First-principles data

Formula  System  Method  Remark  Result
HfO₂ in the polar orthorhombic Pca2_1 structure with Y replacing 6.25% and Ce replacing 3.12% of the cations, charge-balanced by vacancies on 1.56% of the O sites  unstressed, disorder represented by a single Hf₂₉Y₂CeO₆₃ quasirandom cell  DFT-PBEsol  not checked against measurements  calculated E_gap (counting any defect levels) 1.76 eV
surface reaction MoBr₃_ads → MoBr₂_ads + Br_ads on tetragonal MoSi₂(110) terminated by both Mo and Si atoms  -  RPBE//rev-vdW-DF2  this method puts whole depositions too far uphill  reaction energy at infinite separation of the adsorbed species 0.04 eV
LaAlO₃ (amorphous)  reaction Al-O + H2 → Al-H + H-O of one molecule with one Al-O bond, at a representative 1.76 Å Al–O bond, with the attacked Al coordinated by 4 O, and the leaving O by 2 Al and 1 La at 113° and 125° to that bond  PBE0-D3(BJ) on r2SCAN+rVV10 geometries  a learned potential made the glass; the attacked bond doesn't fully break  calculated transition-state band gap at Γ 5.88 eV; calculated Γ-point band gap of the product supercell 5.74 eV
amorphous indium zinc oxide with an atomic In:Zn ratio of 1:5  O atom (bonded to 1 In and 3 Zn; 3.36 Å from the defect) at an O vacancy holding two H (charge +2; as one H on metal and a hydroxyl; the missing O was bonded to 2 In and 2 Zn; nearest metals Zn at 1.9 Å, Zn at 1.9 Å, In at 2.6 Å, In at 2.9 Å and Zn at 3.3 Å)  DFT-r2SCAN  such values missed their lab check; a learned potential made the glass  oxygen-17 quadrupolar coupling C_Q -1.94 MHz; quadrupole asymmetry parameter η 0.59
amorphous indium gallium zinc oxide with an atomic ratio of In:Ga:Zn = 1:2:1  O atom (bonded to 1 In, 2 Ga and 1 Zn at 2.00 to 2.19 Å), no defects, quench #5  r2SCAN with semicore states  such values missed their lab check; a learned potential made the glass  oxygen-17 quadrupolar coupling C_Q -1.61 MHz
bare surface of amorphous HfO₂  reaction Hf(NMe2)4 → Hf(NMe2)3* + NMe2* (dissociative adsorption), 1.19 nm² supercell  r2SCAN+rVV10  this method missed its lab check on barriers; a higher saddle may lie on the way; one patch of a glass that a learned potential made; the saddle covers only a later part of the step; the saddle covers only part of the step; the saddle may be that of another motion  E_a,rev 0.11 eV
diffusion of the pair of substitutional Mn and a vacancy on Ni sites along the Σ5 (310)[001] symmetric tilt grain boundary in CsCl-type NiAl  -  DFT-PBEsol  not checked against measurements  defect segregation energy with respect to bulk NiAl (negative = bound) -0.58 eV
amorphous indium zinc oxide with an atomic In:Zn ratio of 1:2  O atom (bonded to 2 In and 2 Zn; 3.27 Å from the defect) at an O vacancy (charge +2; the missing O was bonded to 1 In and 3 Zn; nearest metals Zn at 2.0 Å, Zn at 2.1 Å, Zn at 2.5 Å, In at 2.8 Å and In at 2.9 Å)  LAK on r2SCAN geometries  such values missed their lab check; a learned potential made the glass; includes a lasting rearrangement of the glass  oxygen-17 quadrupolar coupling C_Q -1.70 MHz